Simulation summary

According to r2SCAN, GaRhZr<sub>2</sub> in No. 11 has a L* (CIELAB colour) of 76, an a* coordinate in CIELAB color space of 2, a b* value of 4 and a colour coordinate C* (CIELAB) of 5.
According to r2SCAN, Pd<sub>8</sub>Ge<sub>2</sub>As in No. 71 has a ħω_p of 3.55 eV, a √⟨v_F²⟩ of 4.73 ×10⁵ m/s, a ρ<sub>0λ</sub> product of 20.0 ×10⁻¹⁶ Ω m², a lowest Drude plasma frequency of 3.25 eV, a max. plasma freq. of 4.02 eV and a figure of merit ρλ along the optimal transport axis of 15.3 ×10⁻¹⁶ Ω m².
At the r2SCAN level, AlCr<sub>3</sub>V in No. 8 shows a d ln μ/d ln V of the magnetic moment μ of 1.88 and a bulk modulus of 114 GPa.
At the r2SCAN level, Al<sub>4</sub>Pt<sub>3</sub>La<sub>2</sub>Si<sub>2</sub> in No. 65 shows a number of electrons in occupied 5d states per La atom of 2.1, an occupied La 5d band centre relative to E<sub>F</sub> of -2.60 eV, a number of electrons in occupied 4f states per La atom of 0.2, an occupied La 4f band centre relative to E<sub>F</sub> of -1.99 eV, a number of electrons in occupied 5d states per Pt atom of 9.0 and an occupied Pt 5d band centre relative to E<sub>F</sub> of -4.00 eV.